Simulation summary

Compound  Symmetry  Method  Density [g/cm³]  Energy above competing phases [meV/atom]  Cohesive energy [eV/atom]  measured
LuCuSe2  P-421m  r2SCAN  7.47  47  4.64  LuCuSe2 (trigonal, P-3): density 7.35 g/cm³ (X-ray)